First-principles data

[AM05] C2CaHfNi2 (No. 115), (001) biaxial strain, ε = -3%: atomic volume = 13.4 Å³/atom
[revTPSS] ordered SrSe0.25S0.75 (No. 221): calculated band gap = 2.45 eV
[EAM (force field)] AgCo2Cu2 (No. 160): atomic volume = 12.9 Å³/atom
[DFT-r2SCAN] ordered In0.5Al0.5N (No. 33): total energy with respect to the P-6m2 structure = -397.6 meV/atom
[PET-OMAD-S (machine-learned potential)] Al7Ni (No. 139), biaxially strained by +3.6% in the (001) plane, cell otherwise fixed: ΔE vs. the undeformed cell = 23.98 meV/atom, mean in-plane stress (negative in compression) = 6.563 GPa
[PET-OMat-S (machine-learned potential)] TaW2N3 (I4/mmm): stiffness matrix element C44 = 21.91 GPa, νH = 0.369
[PET-OMAD-S (machine-learned potential)] Ta2Nb3C5 (R-3m) (remark: without LO-TO splitting): maximum zone-center phonon frequency (no LO-TO splitting) = 672 cm-1
[PBE0@PBE] BeO2Zn (No. 156), under uniaxial strain of -1% in the [1-100] direction: calculated minimum direct band gap = 4.671 eV
[DFT-PBEsol] Ge2Sn3O10 (Cmmm) (remark: doubtful: it includes the strain energy of another functional's geometry): ΔHf = -1.53 eV per atom
[DFT (LDA)] MgO3Ti (No. 99), under 5 GPa pressure (remark: doubtful): mh* (harmonic average over directions) = 1.487 m0
[PET-MAD-S 1.6 (machine-learned potential)] Mg5O6Zn (No. 12), (001) biaxial strain, ε = -1%: atomic volume = 9.2 Å³/atom
[DFT (LDA)] SbW (No. 187), under 10 GPa pressure: DOS within ~0.2 eV of EF = 0.868 states/eV per atom, average electron speed at the Fermi level = 5.292 10⁵ m/s